crystal; space group; theory; remark; B_0 [GPa]
Na₄SiCN₄; C2/m, No. 12; SevenNet-0 (machine-learned potential); doubtful; 42
In₂Ir₂O₇; Fd-3m, No. 227; GGA-PBEsol; -; 204
Ti₂MoWGe₄Si₄; C222, No. 21; GGA-PBEsol; -; 166
Ba₃RaTe₄; Pm-3m, No. 221; HSEsol+SOC; -; 32
SrCuNiF₆; C2, No. 5; GGA-PBEsol; -; 69
La₂PdN₂; I4/mmm, No. 139; r²SCAN; -; 116
NaTlCl₄; I4₁/a, No. 88; GGA-PBEsol; -; 18
RbLiPdF₆; P312, No. 149; GGA-PBEsol; -; 27
Ti₂TaNb₈; C2/m, No. 12; PET-OMat-S (machine-learned potential); -; 152
Sr₃SSe₂; P-3m1, No. 164; GGA-PBEsol; -; 48
TiRh₂Sn; I4/mmm, No. 139; PET-MAD-S 1.6 (machine-learned potential); -; 174
Ca₅Mg; P4/mmm, No. 123; MEAM (force field); -; 21
LaCoNiP₂; I-4m2, No. 119; GGA-PBEsol; -; 116
Cs₃AgO; P6₃/mmc, No. 194; GGA-PBEsol; -; 8
LaB2C; R-3m; PET-OMat-S (machine-learned potential); -; 143
La₂Ir₂Cu; Immm, No. 71; PET-MAD-S 1.6 (machine-learned potential); -; 98
Ga₄Ge₂SeS; I-4, No. 82; r²SCAN; -; 64
Mn₄Co₅Ni; P4/mmm, No. 123; GGA-PBEsol; -; 184
Ta12Ir3Rh; Fm-3; PET-OMat-S (machine-learned potential); -; 223
CoNi₂; C2/c, No. 15; MACE-MPA-0 (machine-learned potential); -; 222
HfZrSi₄C₆; Cm, No. 8; MACE-MPA-0 (machine-learned potential); -; 167
YZrAs; I4/mmm, No. 139; GGA-PBEsol; -; 100
YAg8; I4/mmm; PET-MAD-S 1.6 (machine-learned potential); -; 84
BaCaO₂; P4/mmm, No. 123; GGA-PBEsol; -; 90